Task: estimate the B3LYP-D4/C-PCM result for the Si-N cleavage reaction in the SiN_x wet etch by aqueous NH3 (model cluster Si(NH2)3-NH2) (3 extra explicit H2O, [etchant] = 1 M, associative pathway) (remark: this method missed its lab check; ωB97M-V's Si-N barriers are far below those from measured etch rates).
Answer: ΔG at 25 °C from the lower to the upper of the two points defining the ωB97M-V barrier 74.2 kJ/mol

Q: What does B3LYP-D4/C-PCM give for the aqueous cleavage of the Si-Sn bond of SiH2(OH)-SnH3 (a cluster model of SiGeSn) by F⁻ (3 further explicit waters, etchant at 1 mol/L, associative path) (remark: this method missed its lab check; rough, as its top isn't a saddle)?
A: The ΔG at 25 °C from the lower to the upper of the two points defining the ωB97M-V barrier is 45.5 kJ/mol.

Task: estimate the B3LYP-D4/C-PCM result for GeH2(SiH3)–SiH3 + H2O (aqueous Ge–Si cleavage, SiGe cluster model) (direct pathway with no adduct intermediate, in pure water, 4 extra water molecules treated explicitly) (remark: this method missed its lab check; a structure keeps a stray imaginary mode; ωB97M-V's barriers for Ge and SiGe are far above those from measured etch rates).
Answer: ΔG at 25 °C from the lower to the upper of the two points defining the ωB97M-V barrier 207.7 kJ/mol

Task: estimate the B3LYP-D4/C-PCM result for Si-Si bond oxidation in an aqueous medium with ClO⁻ as the oxidant (silicon represented by a SiH2(OH)-SiH3 cluster) (microsolvated by 3 additional waters, 1 mol/L etchant, concerted oxidation) (remark: this method missed its lab check; only the oxidant's O transfer was searched, and its Cl transfer may be much faster).
Answer: ΔG at 25 °C from the lower to the upper of the two points defining the ωB97M-V barrier 46.6 kJ/mol

Q: What does B3LYP-D4/C-PCM give for hydrolysis of the Ge-O bond of GeF3-OSi(OH)3 under acidic conditions with H3O⁺ in aqueous solution (cluster model of a silicate of Ge) (3 extra explicit H2O, [etchant] = 1 M, associative pathway) (remark: this method missed its lab check)?
A: The ΔG at 25 °C from the lower to the upper of the two points defining the ωB97M-V barrier is 20.4 kJ/mol.

Q: What does B3LYP-D4/C-PCM give for the aqueous oxidation of the In-As bond of In(OH)2(H2O)-AsH2 (a cluster model of InAs) by Br2 (3 further explicit waters, etchant at 1 mol/L, multistep oxidation) (remark: this method missed its lab check; rough, as its top isn't a saddle; the metal has fewer neighbors than in many solids, so may react far more easily than its film; the metal may hold too few waters; ωB97M-V's barriers on metals are below measured ones)?
A: The ΔG at 25 °C from the lower to the upper of the two points defining the ωB97M-V barrier is 8.6 kJ/mol.

Q: What does B3LYP-D4/C-PCM give for oxidation of the Si-Si bond of SiH2F-SiH3 (Si cluster model) by H2O2(aq) with F⁻(aq) (+3 explicit H2O, [preassociated etchant] = 1 M, stepwise oxidation) (remark: this method missed its lab check)?
A: The ΔG at 25 °C from the lower to the upper of the two points defining the ωB97M-V barrier is 34.6 kJ/mol.

Task: estimate the B3LYP-D4/C-PCM result for the cleavage of the Ge-H bond of GeH2(SiH3)-H (a cluster model of SiGe) by F⁻ with NH4⁺ in aqueous solution (3 additional explicit water molecules, 1 M preassociated etchant, direct pathway without adduct formation) (remark: this method missed its lab check; ωB97M-V's barriers for Ge and SiGe are far above those from measured etch rates).
Answer: ΔG at 25 °C from the lower to the upper of the two points defining the ωB97M-V barrier 146.9 kJ/mol